fcc Al by DFT-PBEsol -> unit-cell edge length a 4.023 angstrom, calculated density 2.752 g/cm3, avg. NN distance r_NN 2.845 angstrom, mean separation ⟨d⟩ between aluminum and its 12 closest neighbors 2.845 angstrom [experiment: a = 4.05 Å (99.5% purity), density = 2.7 g/cm³ (cast)]
ThCr2Si2-type LaCo2P2, chlorine substituting for phosphorus, 10% Cl doping by DFT-PBEsol -> unit-cell edge length a 3.691 angstrom, cell length c 11.30 angstrom, doped-site bond distance d_avg, averaged over the 4 nearest neighbours 2.424 angstrom, volume change per atom 0.213 %
Cu4InGa3O8 (space group P-3m1, trigonal) by DFT-PBEsol -> unit-cell edge length a 3.050 angstrom, cell length c 22.96 angstrom
Al2PAs (space group R3m), Sn substituting for As, 25% Sn by DFT-r2SCAN -> unit-cell edge length a 3.956 angstrom, cell length c 19.84 angstrom, doped-site bond distance d_avg, averaged over the 4 nearest neighbours 2.572 angstrom, volume change per atom 3.587 %